crystal; system; method; remark; result
gaseous MoClBr3; name: tribromochloromolybdenum; ωB97M-V//ωB97X-D3(BJ); not checked against measurements; "vertical ionization energy 8.83 eV; adiabatic ionization energy 8.70 eV; vertical electron affinity 2.28 eV; adiabatic electron affinity 3.03 eV; anion vertical detachment energy 3.66 eV"
gaseous MgEt(OH); name: ethyl(hydroxo)magnesium; CCSD(T)//ωB97X-D3(BJ); not checked against measurements; "vertical ionization energy 9.03 eV; adiabatic ionization energy 8.29 eV; adiabatic electron affinity 0.18 eV; anion vertical detachment energy 0.66 eV"